According to r²SCAN+rVV10, C1 Sn1 (Fm-3m) has a calculated band gap of 0.00 eV. At the rev-vdW-DF2 level, Ca1 I2 (P-3m1) shows a calculated band gap of 3.38 eV. In experiments on it, the band gap is 6.0 eV. According to HSE06, Ge1 Hf1 O5 Sr1 (C2/c) has a calculated band gap of 5.51 eV. At the HSE06 level, Sc3InS6 (R3) shows a calculated band gap of 2.39 eV.